DFT results

At the r2SCAN level, Fe1 V5 W2 (No. 139) shows a states at the Fermi level per eV per atom of its element (V 3d) of 0.70, a states at the Fermi level per eV per atom of its element (W 5d) of 0.42 and a states at the Fermi level per eV per atom of its element (Fe 3d) of 0.37.